DFT results

1. Zr2VN3 (Immm), (010) surface, 6.7 Å film: DFT-r2SCAN (remark: doubtful) work function 2.41 eV
2. PtPd2Au (R-3m, #166), (11-20) facet, 11.1 Å film: DFT-HSE06 work function 4.90 eV
3. LaScNi2Sn2 (P-3m1), (10-10) surface, 11.5 Å film: HSE03 work function 4.62 eV
4. RuFeIrSi (F-43m), (110) surface, 6.2 Å film: DFT-HSE06 work function 4.75 eV
5. SbTeCl (P3m1), sheet, 3 layers: TASK (remark: doubtful) work function 6.95 eV
6. HfCrSi (Pnma, #62), (010) facet, 3.4 Å film: DFT-r2SCAN work function 3.97 eV
7. ZnSn2Bi (R3m), (11-20) surface, 6.5 Å film: DFT-PBEsol (remark: doubtful) work function 4.18 eV
8. LaAg2Sn2 (I4/mmm, #139), (100) facet, 4.5 Å film: DFT-HSE06 work function 4.06 eV
9. BaNiAuP (P4/nmm), (101) surface, 7.3 Å film: DFT-r2SCAN work function 3.66 eV
10. Co2Pd3Ni2 (R3m), (11-20) surface, 5.2 Å film: DFT-r2SCAN work function 4.50 eV
11. MnFe5Ni6 (C2/m, #12), (100) facet, 12.2 Å film: DFT-PBEsol work function 5.05 eV
12. K2NbCl2Br4 (C2/m), (001) surface, 17.7 Å film: DFT-PBEsol (remark: doubtful: the cell may not be fully relaxed) work function 4.09 eV
13. W2MoCrN4 (P-6m2, #187), (11-20) facet, 5.6 Å film: HSEsol work function 4.51 eV
14. Sc2Te (C2/m), (100) surface, 22.5 Å film: HSE12s work function 3.64 eV
15. HfAgGe2 (P4/nmm, #129), (100) facet, 7.7 Å film: DFT-r2SCAN work function 4.58 eV
16. Ba2NiCu (R3m, #160), (11-20) facet, 4.3 Å film: HISS work function 2.46 eV
17. TaRh2 (Cmcm, #63), (001) facet, 7.8 Å film: DFT (LDA) work function 4.66 eV
18. RuNiGeSi (P2_1, #4), (001) facet, 13.9 Å film: DFT-r2SCAN work function 4.48 eV
19. Ta8Mo (I4/mmm, #139), (100) facet, 14.7 Å film: r2SCAN+rVV10+SOC work function 3.90 eV
20. Ag4Al5 (P-1, #2), (100) facet, 12.1 Å film: DFT-PBEsol work function 4.24 eV
21. NbTe3, two-dimensional crystal: DFT-r2SCAN work function 4.95 eV
22. Au2ZnAl2 (Pmmn, #59), (010) facet, 8.7 Å film: DFT-HSE06 work function 4.46 eV
23. Sc4Zr5 (I4/mmm, #139), (101) facet, 8.1 Å film: DFT-r2SCAN work function 3.26 eV
24. IrNi3 (P4/mmm, #123), (110) facet, 5.5 Å film: DFT-HSE06 (remark: doubtful: the cells may be in different spin or electronic states, so their differences needn't come from the stated change) work function 4.55 eV
25. InPd4Sb3 (Imm2, #44), (100) facet, 8.1 Å film: r2SCAN+rVV10 work function 4.68 eV
26. Zr3Ti2Zn (P4/mmm, #123), (110) facet, 8.6 Å film: DFT-r2SCAN work function 3.96 eV
27. ZrNiGa (P-62m, #189), (10-10) facet, 17.7 Å film: DFT-HSE06 work function 3.83 eV
28. Co3Pt2Ni4, thin film exposing the (100) face, about 11 Å thick (on the ordered crystal's own axes), with Cu for the outermost Ni: DFT-r2SCAN work function 4.76 eV
29. YIrSi3 (I4mm), (100) surface, 6.2 Å film: DFT-HSE06 work function 4.25 eV
30. WNi3Zn2 (P4/mmm, #123), (101) facet, 12.9 Å film: DFT-PBEsol work function 4.54 eV
31. Zr2V3Pt (P6_3/mmc, #194), (10-10) facet, 4.4 Å film: DFT-r2SCAN work function 3.40 eV
32. Sc3NiZn2 (Cmmm), (010) surface, 13.7 Å film: DFT-r2SCAN work function 3.93 eV